First-principles data

* cubic Ni₃TiH₄ (Pm3̄m): DFT (r2SCAN) lowest zone-centre optical mode frequency -324 1/cm, ω_max(Γ) without LO-TO splitting 1571 1/cm
* cubic Sn₄P₃S (Pm3̄m), (310) facet: DFT (PBEsol) surface energy γ 0.52 J m⁻²